Crystal & Space group & System & Functional & Formation enthalpy [eV per atom] & experimental value \\
\hline
tetragonal B2CNi2Sr & I4/mmm & - & r²SCAN & -0.27 & - \\
rhombohedral Li-Au-Zn-In compound Li3Au28Zn18In7 & R3 & - & r²SCAN & -0.25 & - \\
tetragonal AcAlO6SrTi & P4/nmm & - & r²SCAN & -3.55 & - \\
ThTi2O6 & C2/c & no spin & HSE06 & -3.48 & ThTi2O6 (brannerite, C2/m): formation enthalpy = -3095 kJ/mol (drop solution calorimetry) \\
hexagonal Ga4S3Se & P63/mmc & - & r²SCAN & -0.75 & - \\
trigonal GeMg16Te18 & P3 & - & r2SCAN+rVV10 & -0.92 & - \\
triclinic Ba16CuV7F48 (barium copper vanadium fluoride) & P-1 & - & r2SCAN+U & -3.72 & - \\
cubic Li-Au-Al compound LiAuAl & F-43m & - & r²SCAN & -0.38 & - \\
hexagonal Rh-Ga-Al compound RhGaAl2 & P63/mmc & - & r²SCAN & -0.59 & - \\
orthorhombic AlS3Si2Zr3 & Pmmn & - & r²SCAN & -1.30 & - \\
orthorhombic Cu8RuV7O32 (copper ruthenium vanadium oxide) & Cmm2 & - & r2SCAN+U+rVV10 & -1.42 & - \\
orthorhombic W-Ru-Os compound WRu2Os & Ama2 & - & r²SCAN & -0.05 & - \\